Simulation summary

Task: estimate the HSE06 hybrid DFT result for a ruthenium-on-gallium substitution in GaAs (charge +1) (remark: from a small supercell, whose images affect the defect strongly).
Answer: d_Ru–As (4 nearest As) 2.37 angstrom and force constant k of the Ru–As stretch (4 nearest As atoms) 9.3 eV/Å²

Task: estimate the r2SCAN meta-GGA result for a ruthenium-on-boron substitution in cubic BAs (charge +1).
Answer: d_Ru–As (4 nearest As) 2.29 angstrom and force constant k of the Ru–As stretch (4 nearest As atoms) 15.3 eV/Å²